We ran r2SCAN+rVV10 on orthorhombic LaRhSe3 [Pnma] and found that its volume is 22 Å³ per atom. When rhombohedral Li3YIn4 [R-3m] is calculated with r²SCAN, the volume is 21 Å³ per atom. When Cu2ZrGa [P63/mmc] is calculated with r²SCAN, the volume is 15 Å³ per atom. We ran r2SCAN+U on monoclinic AgCuF4 [P2_1/c] and found that its volume is 13 Å³ per atom. We ran r²SCAN on La4OsSi [C2/c] and found that its volume is 30 Å³ per atom. When rhombohedral MgZnO2 [R-3m] is calculated with HSE, the volume is 10 Å³ per atom. We ran r2SCAN+rVV10 on orthorhombic RbSn3As3 [Pnma] and found that its volume is 30 Å³ per atom. When orthorhombic Ca2MnN3 [Cmce] is calculated with r²SCAN, the volume is 13 Å³ per atom. When Sc2NiGe [P21/m] is calculated with GGA-PBEsol, the volume is 17 Å³ per atom. When KLiS [P63/mmc] is calculated with r²SCAN, the volume is 23 Å³ per atom. We ran r²SCAN on Ca3Sn2O7 [Cmc21] and found that its volume is 13 Å³ per atom. When tetragonal AgCuZnSiTe4 [I-4] is calculated with r2SCAN+rVV10, the volume is 28 Å³ per atom.